r2SCAN+D3(BJ) run on Hf2Sn2S3Te3Se2 [Pm] finished: volume = 27.5 Å³/atom
DFT (r2SCAN) run on hexagonal CdS, (10-10) facet, 7.3 Å thick film finished: electron affinity = 4.22 eV [measured: CdS (P63mc): electron affinity 4.5 eV (approximate value)]